Simulation summary

| Compound | Space group | Theory | G-modulus [GPa] | Young's modulus [GPa] | Poisson ratio (ν) | Mass density [g/cm³] | Bulk modulus (K) [GPa] | Universal anisotropic index |
|---|---|---|---|---|---|---|---|---|
| YAu₄Zn₃ | R3̄m, #166 | r2SCAN | 28.1 | 77.7 | 0.38 | 12.4 | 106 | 1.9 |
| Tm2Pd2Pb | P4/mbm | r2SCAN | 32.4 | 87.4 | 0.35 | 11.7 | 95.3 | 0.07 |
| Tb₂Te₃ | Fddd, #70 | r²SCAN+rVV10 | 23.5 | 57.9 | 0.23 | 6.70 | 35.7 | 0.37 |
| YScTi2Ge2 | P4mm | r2SCAN | 61.0 | 151 | 0.24 | 5.21 | 96.5 | 0.63 |
| BaCoSn₃ | I4mm, #107 | r2SCAN | 34.0 | 84.6 | 0.25 | 7.21 | 55.2 | 0.08 |
| CaP₂S₆ | C2/c, #15 | r2SCAN | 10.9 | 28.7 | 0.31 | 2.28 | 25.2 | 1.7 |
| Sr(OH)Cl | P6₃mc, #186 | r2SCAN | 17.5 | 45.8 | 0.31 | 3.13 | 39.6 | 0.21 |
| ScFeGa | Imma, #74 | r2SCAN | 63.7 | 159 | 0.25 | 5.98 | 104 | 0.18 |